DFT results

We ran PBE0-D3(BJ)//ωB97X-D3(BJ) on the gas-phase dissociative ionization e⁻ + SiMe2F(NHSiMe3) → SiMe2(NHSiMe3) + F⁺ + 2 e⁻ (remark: not checked against measurements) and found that its thermochemical threshold Eth(0 K) is 24.11 eV.